DFT results

the intermediate in the aqueous cleavage of the Ti-O bond of Ti(OH)2F-OTi(OH)3 (a cluster model of TiO2) by HF with H3O⁺ (3 further explicit waters, etchant at 1 mol/L, its parts already together, a path on which the metal first binds the new group; at this point: with the bond whole and a new group other than water on the metal) was studied in B3LYP-D4/C-PCM, where its r(Ti–O_leaving) equals 1.875 Å.

Within B3LYP-D4/C-PCM, the hydrolytic transition state of the Ti-O bond of cluster Ti(OH)3-OTi(OH)3 (TiO2 model) in water (4 further explicit waters, in pure water, hydrolysis; at this point: Ti-O breaks) is found to have a r(Ti–O_leaving) of 2.873 Å and a magnitude of the unstable-mode frequency of 60 cm-1.